Simulation summary

Task: estimate the r²SCAN result for VMnB4 in P6/mmm.
Answer: Re(ε) at 633 nm -0.42 and imaginary relative permittivity (2nk) at 633 nm 19

Q: What does r²SCAN give for KBe₂ScF₈ in C2/m?
A: The V/N is 14.4 Å3/atom.